- amorphous InGaZnO4 (cooled at 3 K/ps), Ga atom (bonded to 4 O; 3.81 Å from the defect) at an O vacancy holding one H (charge +1; as H on metal; the missing O was bonded to 3 In; nearest metals In at 2.1 Å, In at 2.1 Å, In at 2.2 Å, Zn at 2.9 Å and Ga at 3.4 Å): LAK on r²SCAN geometries (remark: such values missed their lab check; a learned potential made the glass) ⁷¹Ga C_Q -18.1 MHz